Simulation summary

LaF₃ (P3̄c1, trigonal), O atom occupying a F lattice site (next to 6 F and 3 La), 1 in 54 by r2SCAN meta-GGA => substitution energy 4.1 eV
PdTl₂F₆ (Fm3̄m, cubic), Sn atom occupying a Tl lattice site, 1 in 8 by DFT-LDA (remark: doubtful: it includes the strain energy of another functional's geometry) => substitution energy -0.4 eV
MAX-phase Ti₂GaN, Hg atom occupying a Ga lattice site, 1 in 8 by HSE06 hybrid DFT => substitution energy 1.0 eV
GeSi₁₁ (P31m, trigonal), Sb atom occupying a Si lattice site (site 5 of 5), 1 in 66 by GGA-PBEsol => substitution energy 0.8 eV
In₄Ga₃N₇ (Cm, monoclinic), C atom occupying a N lattice site (site 6 of 7), 1 in 21 by PET-OMat-S (machine-learned potential) => substitution energy 2.9 eV
Bi₃Se₄ (R3̄m, rhombohedral), Ga atom occupying a Bi lattice site (site 2 of 2), 1 in 12 by SevenNet-0 (machine-learned potential) (remark: doubtful: it includes the strain energy of another functional's geometry) => substitution energy -0.2 eV
Fe₆SnSi (P4/mmm, tetragonal), Cu atom occupying a Fe lattice site (8-fold site), 1 in 24 by BEEF-vdW (remark: doubtful: it includes the strain energy of another functional's geometry) => substitution energy 0.7 eV
Ti2Ni3CuAl2 (P3m1), Pd substituting for Ni (next to 3 Al, 1 Cu, 3 Ni and 4 Ti), 1 in 12 by r2SCAN+rVV10 => substitution energy 0.0 eV
AgBC₄N₄ (P4̄3m, cubic), Te atom occupying a B lattice site, 1 in 4 by AM05 (remark: doubtful: it includes the strain energy of another functional's geometry) => substitution energy 5.8 eV
Y₂CoS₂Te₂O₁₄ (P1̄, triclinic), Hf atom occupying an Y lattice site, 1 in 4 by r2SCAN meta-GGA (remark: doubtful) => substitution energy 2.0 eV
SrCu2O4 (I41/a), Pt substituting for Cu, 1 in 8 by r2SCAN+rVV10 => substitution energy 0.3 eV
LaIrPdAs₂ (P4/nmm, tetragonal), Sr atom occupying a La lattice site, 1 in 8 by r2SCAN meta-GGA => substitution energy 1.1 eV
Co-åkermanite (Ca₂CoSi₂O₇), Y atom occupying a Ca lattice site, 1 in 8 by r2SCAN+rVV10 => substitution energy 0.5 eV
CsCuBi₂S₄ (P2₁/m, monoclinic), Te atom occupying a S lattice site (next to 4 Bi), 1 in 16 by GGA-PBEsol => substitution energy 0.6 eV
MoSi2-type Ti₂Pd (I4/mmm, tetragonal), Zr atom occupying a Ti lattice site, 1 in 18 by SOGGA (remark: doubtful: it includes the strain energy of another functional's geometry) => substitution energy 0.2 eV
In4AlP4As (I-4m2), Si substituting for Al, 1 in 5 by rev-vdW-DF2 (remark: doubtful: it includes the strain energy of another functional's geometry) => substitution energy 1.8 eV